amorphous SiO2 with a methylated surface, used as a model of SiOCH, having 2.8 Si-CH3 and 1.4 OH per square nanometer, reaction O-H* + Co(iPr-amd)2 → O-Co(iPr-amd)* + HiPr-amd (Co(iPr-amd)2 = bis(N,N'-diisopropylacetamidinato)cobalt), 1.45 nm² cell | r²SCAN+rVV10 (remark: one patch of a glass that a learned potential made; the slab may have a lower form) | dTS(H–N) of the bond formed in the reaction 1.47 Å | dTS(Co–O) of the bond formed in the reaction 2.40 Å | O–H separation at the saddle point for the bond that breaks 1.08 Å | Co-N interatomic distance at the TS geometry (shorter of two bonds broken in the reaction) 1.97 Å | longer of the two scissile Co–N bond lengths in the TS geometry 2.34 Å | lower bound on the imaginary frequency of the transition state 91 cm⁻¹